DFT results

Crystal	Space group	System	Theory	Remark	Result
Ba2 O6 Sn1 Ti1	Fm-3m	under 6 GPa pressure	PET-OMAD-S+D3(BJ) (machine-learned potential)	-	volume per atom 12.6 Å3/atom
Al2 B2 W1	Imm2	-	DFT (PBE)	doubtful: it includes the strain energy of another functional's geometry	enthalpy of formation 0.12 eV atom⁻¹